GGA-PBEsol predicts that tellurium at the magnesium position (Te_Mg) (site 2 of 2) in magnesium orthovanadate (Mg3V2O8) [#64] (1 in 6) has a unit-cell parameter a of 6.142 Å, a lattice parameter b of 11.65 Å, a cell length c of 8.381 Å, an average nearest-neighbor distance at the 6-coordinate dopant site of 2.197 Å and a volume change per atom of 4.650 %.

r²SCAN gives Si substituting for C (next to 2 Ta and 4 Ti) in TaTi4C5 [I4/m] (1 in 15) a unit-cell parameter a of 6.962 Å, a cell length c of 4.432 Å, an average nearest-neighbor distance at the 6-coordinate dopant site of 2.363 Å and a volume change per atom of 3.785 %.

GGA-PBEsol gives FeCo8 [#12] a unit-cell parameter a of 8.159 Å, a lattice parameter b of 7.384 Å, a cell length c of 3.470 Å, a calculated density of 9.251 g cm⁻³, a mean nearest-neighbour (NN) spacing of 2.430 Å and a mean separation ⟨d⟩ between iron and its 12 closest neighbors of 2.477 Å.

r²SCAN predicts that gallium at the zinc position (Ga_Zn) in Zn2SbNi3O8 [#166] (1 in 4) (remark: not the ground state) has a unit-cell parameter a of 5.892 Å, a cell length c of 14.91 Å, an average nearest-neighbor distance at the 4-coordinate dopant site of 1.895 Å and a volume change per atom of 0.165 %.

HSE06 predicts that In3Ga2P5 [#119] has a unit-cell parameter a of 4.038 Å, a cell length c of 28.78 Å, a calculated density of 4.521 g cm⁻³, a mean nearest-neighbour (NN) spacing of 2.466 Å and a minimum nearest-neighbour distance of 2.402 Å.

r²SCAN gives Au3Sb2 [#166] a unit-cell parameter a of 3.994 Å and a cell length c of 24.38 Å.

r²SCAN predicts that carbon at the sulfur position (C_S) in tin disulfide (SnS2) [#141] (1 in 16) has a unit-cell parameter a of 7.370 Å, a cell length c of 10.42 Å, an average nearest-neighbor distance at the 3-coordinate dopant site of 2.233 Å and a volume change per atom of -0.448 %.

r²SCAN predicts that sulfur at the phosphorus position (S_P) in Pd7SnP2Te2 [#139] (12.5% S) has a unit-cell parameter a of 3.951 Å, a cell length c of 28.65 Å, an average nearest-neighbor distance at the 5-coordinate dopant site of 2.383 Å and a volume change per atom of 0.231 %.

r²SCAN gives Rb3KAu2Sb2 [Pm] a unit-cell parameter a of 6.564 Å, a lattice parameter b of 6.856 Å and a cell length c of 6.918 Å.

HSE06 gives Sr2SbBr [#166] a unit-cell parameter a of 4.803 Å, a cell length c of 22.41 Å, a calculated density of 4.194 g cm⁻³, a mean nearest-neighbour (NN) spacing of 3.293 Å and a minimum nearest-neighbour distance of 3.239 Å.

r²SCAN gives Ti substituting for Zr in Hf2Zr2Al3 [P6/mmm] (1 in 12) a unit-cell parameter a of 5.366 Å, a cell length c of 5.411 Å, an average nearest-neighbor distance at the 15-coordinate dopant site of 3.191 Å and a volume change per atom of -0.627 %.

r²SCAN predicts that cobalt at the nickel position (Co_Ni) in Y2NiAl4Si2 [#12] (1 in 4) has a unit-cell parameter a of 5.790 Å, a lattice parameter b of 5.791 Å, a cell length c of 10.04 Å, an average nearest-neighbor distance at the 8-coordinate dopant site of 2.400 Å and a volume change per atom of -0.068 %.

r²SCAN predicts that Cd2Hg2STe3 [#25] has a unit-cell parameter a of 4.544 Å, a lattice parameter b of 4.547 Å and a cell length c of 12.68 Å.

HSE06+D3 gives Mg2Al2Se3Te2 [#164] a unit-cell parameter a of 4.026 Å, a cell length c of 16.62 Å, a calculated density of 4.233 g cm⁻³, a mean nearest-neighbour (NN) spacing of 2.512 Å and an average layer spacing d_avg of 16.62 Å.

r²SCAN gives Pd2AuAg2In2 [#12] a unit-cell parameter a of 9.284 Å, a lattice parameter b of 4.159 Å, a cell length c of 6.476 Å, a calculated density of 11.43 g cm⁻³, a mean nearest-neighbour (NN) spacing of 2.790 Å and an angle β between the conventional lattice vectors a and c of 96.24 deg.

r²SCAN gives gallium at the indium position (Ga_In) in In4AlAs5 [#82] (1 in 16) a unit-cell parameter a of 9.471 Å, a cell length c of 5.997 Å, an average nearest-neighbor distance at the 4-coordinate dopant site of 2.487 Å and a volume change per atom of -1.092 %.